Relaxed structures from a DFT study of interstitial H in amorphous In-W oxide (In:W = 5:1)

They can include metastable forms and reference structures, such as a clean host or a free molecule. Learned potentials proposed many of the starting structures, and made any amorphous part.

A periodic cell (HIn50O105W10, charge -1), relaxed in HSE06:
166
Lattice="13.1291 0 0 0 13.1291 0 0 0 13.1291" pbc="T T T"
O 10.227 0.247 0.044
In 9.545 4.769 0.011
O 7.788 5.756 0.113
O 10.537 6.735 0.058
In 9.313 8.411 0.441
O 3.168 1.315 0.484
In 3.591 9.679 0.456
O 0.159 12.641 0.867
In 9.236 11.683 0.964
O 5.146 5.134 1.25
O 12.746 5.496 1.303
In 12.255 7.56 1.309
O 5.504 9.539 1.347
O 2.885 11.655 1.367
O 6.145 1.94 1.534
W 12.545 3.761 1.53
O 10.652 3.92 1.537
In 9.779 1.78 1.582
O 1.291 3.237 1.637
In 0.895 10.703 1.606
O 8.05 0.234 1.734
O 7.942 7.884 1.866
In 6.97 6.016 1.986
O 10.767 8.745 2.099
O 11.86 1.877 2.172
O 2.895 8.487 2.174
O 8.031 10.374 2.189
In 3.197 0.612 2.398
O 10.58 11.992 2.548
In 5.358 3.542 2.605
W 6.689 9.213 2.571
O 2.265 5.858 2.742
O 5.143 12.85 2.76
In 12.434 13.082 2.771
W 6.683 0.546 2.93
O 7.463 4.289 2.999
O 0.333 7.943 2.961
O 6.031 7.505 3.212
O 3.608 2.517 3.269
O 1.366 0.541 3.396
W 2.056 7.519 3.414
In 1.989 3.864 3.531
O 12.898 3.881 3.473
In 11.025 10.174 3.541
O 13.031 11.112 3.454
O 9.529 1.977 3.641
O 6.457 1.941 4.031
O 6.026 10.1 4.008
O 4.914 4.763 4.175
H 1.538 0.128 4.269
O 7.513 12.666 4.278
In 11.49 2.658 4.433
O 2.066 9.423 4.547
In 8.103 3.246 4.73
O 3.496 7.314 4.684
O 11.632 0.53 4.785
O 8.231 8.702 4.816
In 5.461 6.64 4.984
In 9.543 0.136 5.124
O 1.113 6.73 5.089
O 9.646 11.092 5.056
O 10.368 7 5.151
In 7.522 10.75 5.266
O 11.954 9.315 5.378
In 0.646 10.574 5.426
O 10.094 3.962 5.545
O 7.675 6.119 5.536
O 2.466 3.92 5.602
In 4.558 3.418 5.689
In 12.436 7.307 5.799
In 3.686 9.372 5.758
O 1.666 12.625 5.787
O 4.213 1.256 5.975
W 8.872 7.524 5.961
O 3.954 11.527 6.023
O 8.684 1.707 6.106
O 12.708 2.521 6.208
O 5.451 8.497 6.206
O 6.526 3.384 6.399
In 2.673 6.035 6.394
In 13.017 0.494 6.479
O 12.172 5.315 6.599
O 4.763 5.516 6.687
O 12.514 11.608 6.702
W 3.311 13.067 6.717
In 10.684 10.601 6.85
W 10.613 4.681 7.168
O 2.854 7.972 7.213
O 9.607 8.78 7.163
O 7.185 10.555 7.249
In 1.099 3.349 7.281
In 6.828 5.317 7.384
O 9.668 12.53 7.397
O 1.925 1.312 7.539
O 1.481 10.111 7.525
O 9.942 6.274 7.622
O 7.63 7.399 7.65
In 7.592 2.086 7.796
O 0.172 7.734 7.799
O 8.564 4.133 7.88
O 1.65 5.151 7.942
In 6.147 8.931 8.062
O 6.904 0.276 8.432
O 3.943 12.796 8.35
W 1.606 8.498 8.501
O 12.533 0.399 8.562
O 11.118 3.694 8.552
In 8.075 11.728 8.733
O 11.177 10.548 8.847
In 13.084 11.233 8.881
In 10.542 0.594 8.974
In 9.164 7.933 9.156
O 3.627 9.416 9.203
O 5.69 2.497 9.328
O 6.139 5.245 9.283
O 9.017 2.013 9.541
In 1.219 1.04 9.576
O 0.768 3.053 9.572
O 1.595 12.176 9.599
O 3.57 4.185 9.704
O 2.306 7.208 9.759
O 0.798 9.431 9.928
O 8.387 9.845 9.93
In 8.835 4.173 9.957
O 6.116 8.295 10.001
O 6.262 11.224 9.974
In 3.414 11.257 9.979
In 5.75 0.363 10.125
In 1.708 5.147 10.052
O 8.674 6.263 10.246
W 5.228 3.974 10.266
O 9.472 12.423 10.295
O 10.713 8.334 10.452
O 12.857 5.386 10.583
In 12.115 3.417 10.712
In 4.113 7.963 10.698
In 10.403 10.458 10.802
O 11.34 1.437 10.927
O 4.046 12.893 11.071
O 7.134 4.013 11.207
O 10.401 4.427 11.307
W 6.814 9.998 11.338
O 12.329 11.382 11.291
O 4.977 6 11.371
In 7.01 6.465 11.389
In 11.662 6.802 11.359
In 9.108 1.055 11.525
O 7.04 0.896 11.649
O 1.168 0.999 11.721
O 4.832 3.252 11.925
O 5.099 9.792 11.886
In 0.516 9.844 11.99
O 2.486 10.694 11.959
O 7.625 8.452 12.115
O 2.254 4.662 12.156
In 12.262 0.115 12.318
O 12.937 7.992 12.54
O 7.484 11.13 12.471
O 3.351 7.802 12.644
In 2.605 12.734 12.608
In 6.657 2.587 12.765
In 1.907 2.747 12.814
O 10.013 10.212 12.845
O 12.757 3.16 12.907
O 8.788 2.67 13.087
In 3.73 5.791 13.072
